CF on the bare (001) surface of TiSi2 in the C54 structure (coverage 0.64 per nm², reacted: split into C (on Si and Ti) and F (on Ti), 1 C-F bond opened) was studied in RPBE (remark: not checked against measurements; the thin slab distorts; the surface is metastable, as it has a lower form; other products may be lower), where its reactive adsorption energy relative to the gas-phase molecule (negative = exothermic) equals -6.93 eV.
Si-H bond cleavage in SiH(GeH3)2-H (SiGe cluster model) by aqueous HF (explicit solvation by 3 further H2O, 1 mol dm⁻³ etchant, by an associative mechanism) was studied in r²SCAN-D4/SMD//B3LYP-D4 (remark: this method missed its lab check; the change with temperature is unreliable), where its log10 of the per-bond transition state theory rate in s⁻¹ at 80 °C in 1 M etchant equals 0.8.
The mean line of the regular O atoms inside the amorphous Al2O3 in a stack of non-crystalline HfO2 layer over a non-crystalline Al2O3 underlayer was studied in r²SCAN ΔSCF on HSE06 geometries (remark: one small model of the interface; the band offset between the layers probably has the wrong sign), where its O 1s binding energy relative to the valence band maximum of amorphous HfO2, calibrated to one measured peak equals 529.03 eV.
An In atom (with a share of the trapped electrons; neighbours O at 2.07, 2.18, 2.26 and 2.29 Å; nearest metal Ga at 2.70 Å; 1.71 Å from the defect) at an O vacancy (charge 0; the missing O was bonded to 2 In and 1 Ga; nearest metals Ga at 1.6 Å, In at 1.7 Å, In at 2.2 Å, Zn at 2.7 Å and Ga at 2.7 Å) in amorphous In-Ga-Zn oxide (In:Ga:Zn = 1:3:2) was studied in HSE06 ΔSCF on r²SCAN geometries (remark: not checked against measurements; a learned potential made the glass), where its In 3d BE shift vs. mean In BE of the defect-free film equals 0.05 eV.
An O atom (bonded to 3 In and 1 Zn; 3.69 Å from the defect) at interstitial H (charge -1; as a hydroxyl; nearest metals Ga at 2.4 Å, Zn at 2.6 Å, Ga at 2.6 Å, In at 2.7 Å and In at 2.9 Å) in melt-quenched amorphous InGaZnO4 (quench rate 3 K/ps) was studied in r2SCAN (remark: such values missed their lab check; a learned potential made the glass; metals trap two of the electrons, and in HSE06 such forms are almost never as stable as charge +1; includes a lasting rearrangement of the glass), where its ¹⁷O quadrupole coupling C_Q (eQV_zz/h) equals 1.93 MHz and its EFG tensor asymmetry equals 0.88.
V_O defect in amorphous In-Ga-Zn oxide, In/Ga/Zn = 3/1/1 (168-atom model no. 8) was studied in r2SCAN (remark: a learned potential made the glass; not checked against measurements; the RPA puts such levels lower in energy), where its trap depth below EC of the (+2/0) level, with the energetically preferred site taken for each charge equals -0.80 eV.
Within r²SCAN+rVV10, the etch step (*O)Si(OH)3 + H3PO4(g) → *OH + Si(OH)3(OPO(OH)2)(g) (H3PO4 breaking the last Si-O back bond; once the site has reacted with 2 H2O) on amorphous SiO2 with a surface OH density of 4.1 nm⁻² (Si site, reactant r(Si-O) = 1.61, 1.61, 1.63, 1.65 Å, rupture of the 1.63 Å bond, A_cell = 1.45 nm²) (remark: one patch of a glass that a learned potential made; one site of one small amorphous model; the surface is metastable, as it has a lower form) is found to have an E_HOMO − E_vac of the slab before reaction of -8.03 eV, a pre-reaction lowest unoccupied energy level of the slab with respect to vacuum of -1.81 eV and a change in outward dipole moment per cell from the initial surface to the transition state of 0.04 e Å.
Within B2GP-PLYP-D3(BJ)//ωB97X-D3(BJ), dissociative electron capture by gaseous NFBr to give NF⁻ and atomic bromine (remark: not checked against measurements) is found to have a thermochemical onset at 0 K of 1.18 eV.